First-principles data

CdH4O2Br2 (C2/m), fixed MgH4O2Br2 cell; r2SCAN (remark: without LO-TO splitting); top optical phonon 3588 cm⁻¹
NbIrGa (P-62m); PET-OMat-S (machine-learned potential) (remark: without LO-TO splitting); top optical phonon 246 cm⁻¹
YTiPdCu intermetallic (F-43m); HISS (remark: without LO-TO splitting); top optical phonon 200 cm⁻¹
magnesium hafnium oxide (MgHfO3) (C2/m); r2SCAN+D3(BJ) (remark: without LO-TO splitting); top optical phonon 733 cm⁻¹
ordered ScAs0.75Sb0.25 (Cmmm); PBEsol (remark: without LO-TO splitting); top optical phonon 284 cm⁻¹
CdSiPBi (I212121), +2.4% uniaxial strain along [010]; r2SCAN (remark: without LO-TO splitting); top optical phonon 415 cm⁻¹
Ga3As3Te4Se2 (P-1); PBEsol (remark: without LO-TO splitting); top optical phonon 164 cm⁻¹
W2SeS2Te (Cm); r2SCAN+rVV10 (remark: without LO-TO splitting); top optical phonon 417 cm⁻¹